Computed values

[r2SCAN on r2SCAN+rVV10 geometries] unsupported (001) nanosheet comprising 6 cationic layers of orthorhombic Pca21-HfO2, c polar, 52 Å² 1×2 cell, 2 × (OH⁻ on the P+ surface, H⁺ on the P− surface), 2 Sc replacing Hf in the outermost cation layer at P+, 1 oxygen vacancy per cell (remark: not checked against measurements): solution energy (taking up bixbyite Sc2O3 and giving off monoclinic HfO2) = 0.025 eV per Sc